First-principles data

1. Y31ZrAg32 [Im-3m]: DFT-r2SCAN heat of formation -0.3 eV/atom
2. Hf2Nb2C3 [C2/m], v_C×, C-rich conditions: DFT-r2SCAN E_f 2.2 eV